Compound & Case & Functional & Remark & Infrared intensity (per cell, summed over both in-plane directions) [km/mol] \\
\hline
α-cristobalite SiO2(101) with a single-silanol density of 4.9 nm⁻² & band of the O-H stretch of OH bonded to Si (one mode per cell) at the reacting site before the step O-SiMe3* + InMe3 → O-InMe2* + SiMe4 (earlier: SiMe3(NMe2) binds at O-H and loses NMe2 as HNMe2), 1.6 nm² cell & PBEsol & not checked against measurements; rough, from few k-points & 250 \\